Computed values

When zirconium substituting for aluminum near the interface of amorphous ZrO2 on amorphous Al2O3 (within a-Al2O3, 0.8 Å beyond interface 1, first shell of 5 O) is calculated with HSE06 (remark: one site in one model; the glass itself may hold the carrier; includes a wider rearrangement of the stack; not converged with the cell's size; this method missed its lab check), the transition level above valence band of amorphous ZrO2 (+1/0) is 4.29 eV, the transition level below conduction band of amorphous ZrO2 (+1/0) is 0.77 eV, the transition level above valence band of amorphous Al2O3 (+1/0) is 4.31 eV, the transition level below conduction band of amorphous Al2O3 (+1/0) is 1.13 eV, the transition level above valence band of amorphous ZrO2 (0/-1) is 4.42 eV and the transition level below conduction band of amorphous ZrO2 (0/-1) is 0.64 eV.